DFT results

| crystal | case | method | remark | calculated band gap [eV] |
|---|---|---|---|---|
| perovskite LaAlO3 | (001) film at -2% biaxial strain, space group I4/mcm | HSE06 on r2SCAN+rVV10 geometries | not checked against measurements | 4.6 |
| a (001) superlattice of rutile TiO2 and HfO2 | 5 and 1 cation planes in turn, stress-free, space group C2/m | DFT (LDA) | not checked against measurements; the rutile cell can't hold a distortion that may lower it | 2.0 |